DFT results

Li2PdH4 (space group I4/mmm, no. 139), V_H^{0} center, periodic cell with 28 atoms | DFT (PBEsol) | mean radial shift ⟨Δr⟩ of the defect's first neighbours (negative if inward): -0.073 Å | displacement d_max of the most displaced host atom: 0.406 Å
H4FeO2Cl2 (space group C2/m, no. 12), V_Cl^{0} center, periodic cell with 36 atoms | DFT (PBE) (remark: doubtful: the result may have an error that comes from the set-up or the analysis) | mean radial shift ⟨Δr⟩ of the defect's first neighbours (negative if inward): 0.515 Å
Pb2TeO5 (space group C2/c), neutral Te-on-Pb antisite, 32-atom cell | DFT (PBEsol) | mean radial shift ⟨Δr⟩ of the defect's first neighbours (negative if inward): 0.020 Å | displacement d_max of the most displaced host atom: 0.503 Å
Ag3CuNi2Sn2 (space group Amm2, no. 38), V_Ag^{0} center (next to 4 Ag, 4 Ni and 4 Sn), periodic cell with 32 atoms | DFT (PBEsol) | mean radial shift ⟨Δr⟩ of the defect's first neighbours (negative if inward): -0.057 Å | displacement d_max of the most displaced host atom: 0.236 Å